Computed values

Calculations on the (001) surface plane of TiGe2O6 (C2) (film thickness 11.6 Å) with revPBE (remark: doubtful: it includes the strain energy of another functional's geometry) yield a γ_surf of 0.8 J m-2.
Calculations on a Sb dopant on a S site (site 1 of 3) in Sn4Se5S3 (Cm) (1 out of 6) with LAK yield a calculated HOMO-LUMO energy gap ΔEHL of 0.000 eV.
With DFT-HSE06, we obtain for the (110) surface plane of chalcopyrite ZGP (film thickness 5.8 Å) a calculated lowest direct band-gap energy E_dir of 1.029 eV. Measurements on bulk ZnGeP2 (I-42d) find a smallest direct gap of 2.39 eV (300 K, reflectance spectra).
Calculations on a neutral S vacancy in NbS2 (P63/mmc) (24-atom cell) with PBE+D3(BJ) yield an average outward breathing displacement of the defect's nearest neighbours of 0.153 Å and a maximum host-atom displacement of 0.363 Å.
Calculations on a sheet of Bi3SbTe4Se2 with DFT-HSE06 yield an electron affinity χ of 4.5 eV.
Calculations on the (110) surface plane of Heusler TiCo2Mn (film thickness 4.1 Å) with PW91 (remark: doubtful) yield a calculated VBM–CBM gap of 0.0 eV.
Calculations on V2MnCoSb2 (R3m) with PET-OMat-S (machine-learned potential) (remark: without LO-TO splitting) yield a highest-frequency Γ mode without LO–TO splitting of 293 cm^-1.
Calculations on a neutral Cu vacancy in Cu2Al3 (P-3m1) (30-atom cell, Al-rich) with RPBE (remark: doubtful: it includes the strain energy of another functional's geometry) yield a defect formation energy of 0.1 eV.
With DFT-PBEsol, we obtain for PdSeS (P21/c) a lattice parameter along the a axis of 7.336 Å, a cell parameter along the b axis of 5.609 Å, a lattice constant c of 5.723 Å, a D_calc of 6.136 g/cm3, a ⟨dNN⟩ of 2.286 Å and a conventional unit cell angle β of 91.53 °.
With PBE+D3(BJ), we obtain for a neutral Ga vacancy (next to 4 As) in InGaAsSb (P3m1) (32-atom cell) (remark: doubtful) a total spin magnetic moment of the cell of 0.283 μB and a maximum spin magnetic moment on a single atom of 0.039 μB.
With DFT-PBEsol, we obtain for a neutral vanadium vacancy in HfTiVN3 (P3m1) (relative to the pure elements, supercell of 24 atoms) a defect formation energy of 2.0 eV.
Calculations on a neutral O vacancy in zinc(II) oxide (Immm) (32-atom supercell at -1% (110) epitaxial strain) with DFT-PBE yield a calculated largest spacing between adjacent energy levels near the Fermi level of 1.280 eV and a calculated HOMO-LUMO energy gap ΔEHL of 1.280 eV. In the lab, undoped ZnO (phase not stated) shows a band gap of 3.37 eV (direct, bulk, approximate).
Calculations on a sheet of claudetite (diarsenic trioxide) (P21/c) (layer count 2) with HSE06@PBE yield an ionisation energy of 6.9 eV.
With r2SCAN+D3(BJ), we obtain for a sheet of TiS3 (P21/m) (1 layer) a cleavage energy of 0.4 J m-2.
With r2SCAN+rVV10, we obtain for a neutral Te vacancy (site 3 of 3) in antimony tritelluride (Pnma) (in the tellurium-rich limit, using a cell of 40 atoms) (remark: doubtful: it includes the strain energy of another functional's geometry) a defect formation energy of 1.3 eV.
Calculations on the (11-20) surface plane of cadmoselite (cadmium selenide) (film thickness 4.3 Å) with PBE0@PBE yield an ionisation energy of 6.9 eV. Measurements on CdSe (wurtzite, P63mc) find an ionisation energy of 6.62 eV (photothreshold).
With DFT-r2SCAN, we obtain for a (0001) film of elemental silver (ca. 7 Å thick) a mean density of states in a window of roughly ±0.2 eV centred on EF of 0.287 states/eV per atom.
With DFT-PBE, we obtain for Sr4Bi3 (I-43d) (remark: doubtful) a mean density of states in a window of roughly ±0.4 eV centred on EF of 0.561 states/eV per atom.
Calculations on IrCo (C2/m) with DFT-PBEsol yield a lattice parameter along the a axis of 8.590 Å, a cell parameter along the b axis of 2.634 Å, a lattice constant c of 4.389 Å, a D_calc of 17.09 g/cm3, a ⟨dNN⟩ of 2.520 Å and a conventional unit cell angle β of 100.7 °.
With HSE06@PBE, we obtain for the (11-20) surface plane of InGaP2 (P3m1) (film thickness 8.0 Å) an electron affinity χ of 3.5 eV.
Calculations on a Ta dopant on a Nb site (next to 1 C and 5 N) in Nb3CN2 (I4/mmm) (Ta doping level: 6.67%) with DFT-PBE (remark: doubtful: the cells may differ in a second way, such as a distortion that only some of them made, so their differences needn't come from the stated change) yield a mean density of states in a window of roughly ±0.4 eV centred on EF of 0.394 states/eV per atom.
Calculations on the (10-10) surface plane of Al5GaN6 (P31m) (film thickness 4.7 Å) with DFT (LDA) (remark: doubtful: it includes the strain energy of another functional's geometry) yield a γ_surf of 2.6 J m-2.
Calculations on the (11-20) surface of MgCd2SeTe2 (P3m1) (8.9 Å film) with DFT (LDA) yield a calculated VBM–CBM gap of 1.6 eV.
Calculations on HfZr2TiO8 (I-42m) with DFT-PBEsol yield a static relative permittivity of 39.